First-principles data

compound, symmetry, case, method, remark, mh* (harmonic average over directions) [m0]
In2Al5As5Sb2, R3m, ε_biax = +1% in the (0001) plane, PBE, doubtful: the gap is so narrow that the bands may be inverted, 0.103